{"formula": "K3BS3", "sg": "P21/c", "xc": "HSE06 hybrid DFT", "theoretical minimum direct band gap [eV]": 3.83}
{"formula": "defect chalcopyrite ZnGa2S4", "xc": "r2SCAN meta-GGA", "theoretical minimum direct band gap [eV]": 2.93}
{"formula": "ZnAl2Se2S2", "sg": "C2", "xc": "HSE06 hybrid DFT", "theoretical minimum direct band gap [eV]": 3.59}
{"formula": "LiCaBi", "sg": "Pnma", "xc": "HSE06 hybrid DFT", "theoretical minimum direct band gap [eV]": 1.08, "ρ_calc [g cm⁻³]": 5.45, "formation energy ΔEcp relative to the most competing phases [meV atom⁻¹]": -82}
{"formula": "Rb2Pb2O3", "sg": "I213", "xc": "HSE06 hybrid DFT", "theoretical minimum direct band gap [eV]": 2.52, "theoretical electronic band gap Eg with SOC included [eV]": 1.83}
{"formula": "Sr4SbAsO", "sg": "I4mm", "xc": "HSE06 hybrid DFT", "theoretical minimum direct band gap [eV]": 1.80}
{"formula": "CaCr2Se4", "sg": "P2/m", "xc": "HSE06 hybrid DFT", "theoretical minimum direct band gap [eV]": 1.67, "theoretical electronic band gap Eg with SOC included [eV]": 0.92}
{"formula": "DyWB4", "sg": "Pbam", "xc": "HSE06 hybrid DFT", "remark": "4f levels left out", "theoretical minimum direct band gap [eV]": 0.53, "theoretical electronic band gap Eg with SOC included [eV]": 0.40}
{"formula": "KLiSi2O5", "sg": "P21", "xc": "HSE06 hybrid DFT", "theoretical minimum direct band gap [eV]": 6.62, "ρ_calc [g cm⁻³]": 2.52, "formation energy ΔEcp relative to the most competing phases [meV atom⁻¹]": -12}
{"formula": "InAlN2", "sg": "Pmc21", "xc": "HSE06 hybrid DFT", "theoretical minimum direct band gap [eV]": 2.51, "experiment": "Al0.5In0.5N (alloy, wurtzite, P63mc): optical gap 2.56 eV (film, sputtered on sapphire, degenerate n-type 10^20-10^21 cm-3, Burstein-Moss shifted)"}
{"formula": "Si2Se", "sg": "Cmcm", "xc": "r²SCANh", "theoretical minimum direct band gap [eV]": 0.59, "ρ_calc [g cm⁻³]": 3.18}
{"formula": "Bi2MgTiO6", "sg": "R3", "xc": "HSE06 hybrid DFT", "theoretical minimum direct band gap [eV]": 4.07}
{"formula": "Ag2ZnGeTe4", "sg": "I-4", "xc": "HSE06+D3", "theoretical minimum direct band gap [eV]": 1.05, "theoretical electronic band gap Eg with SOC included [eV]": 0.83, "ρ_calc [g cm⁻³]": 6.17, "formation energy ΔEcp relative to the most competing phases [meV atom⁻¹]": 20}
{"formula": "BaSi7N10", "sg": "Pc", "xc": "HSE06 hybrid DFT", "theoretical minimum direct band gap [eV]": 5.49}
{"formula": "Li2CaGeO4", "sg": "I-42m", "xc": "HSE06 hybrid DFT", "theoretical minimum direct band gap [eV]": 6.23}
{"formula": "beta-Ga2O3", "xc": "r2SCAN meta-GGA", "theoretical minimum direct band gap [eV]": 3.05, "experiment": "smallest direct gap 4.76 eV (β, monoclinic)"}
{"formula": "ClF3", "sg": "Pnma", "xc": "HSE06 hybrid DFT", "theoretical minimum direct band gap [eV]": 4.90}
{"formula": "CaBeO2", "sg": "P3121", "xc": "HSE06 hybrid DFT", "theoretical minimum direct band gap [eV]": 7.07}
{"formula": "SrSeO3", "sg": "P21/m", "xc": "HSE06 hybrid DFT", "theoretical minimum direct band gap [eV]": 5.15}
{"formula": "LiHC2O2", "sg": "P-1", "xc": "HSE06 hybrid DFT", "theoretical minimum direct band gap [eV]": 4.52}
{"formula": "ScInS3", "sg": "I41/amd", "xc": "r²SCANh", "theoretical minimum direct band gap [eV]": 2.49, "theoretical electronic band gap Eg with SOC included [eV]": 2.46, "ρ_calc [g cm⁻³]": 3.648, "formation energy ΔEcp relative to the most competing phases [meV atom⁻¹]": 26}
{"formula": "AgCd2AlTe4", "sg": "I-42m", "xc": "HSE06 hybrid DFT", "theoretical minimum direct band gap [eV]": 1.83}
{"formula": "AgZnGaS3", "sg": "Cm", "xc": "HSE06 hybrid DFT", "theoretical minimum direct band gap [eV]": 1.98}
{"formula": "BaMg2Sb2", "sg": "P-3m1", "xc": "HSE06 hybrid DFT", "theoretical minimum direct band gap [eV]": 2.14}
{"formula": "La4MgMo2O12", "sg": "P-1", "xc": "HSE06 hybrid DFT", "theoretical minimum direct band gap [eV]": 1.94, "ρ_calc [g cm⁻³]": 6.72, "formation energy ΔEcp relative to the most competing phases [meV atom⁻¹]": 54}
{"formula": "Mg5O4(OH)2", "sg": "P-3m1", "xc": "HSE06 hybrid DFT", "theoretical minimum direct band gap [eV]": 6.01}
{"formula": "Mg4ZnO5", "sg": "I4/m", "xc": "HSE06 hybrid DFT", "theoretical minimum direct band gap [eV]": 5.72}
{"formula": "C6H3O4N2Cl", "sg": "C2/c", "xc": "HSE06 hybrid DFT", "theoretical minimum direct band gap [eV]": 3.53}
{"formula": "V4O7", "sg": "P-1", "xc": "HSE06 hybrid DFT", "theoretical minimum direct band gap [eV]": 2.06, "ρ_calc [g cm⁻³]": 4.74, "formation energy ΔEcp relative to the most competing phases [meV atom⁻¹]": 3, "experiment": "band gap 0.15 eV"}
{"formula": "CdAs2", "sg": "I4122", "xc": "HSE06 hybrid DFT", "theoretical minimum direct band gap [eV]": 1.50}
{"formula": "LiLa2NbO6", "sg": "P21/c", "xc": "HSE06 hybrid DFT", "theoretical minimum direct band gap [eV]": 5.23, "ρ_calc [g cm⁻³]": 6.10, "formation energy ΔEcp relative to the most competing phases [meV atom⁻¹]": 12}
{"formula": "CrTiO4", "sg": "P21/c", "xc": "HSE06 hybrid DFT", "theoretical minimum direct band gap [eV]": 1.09}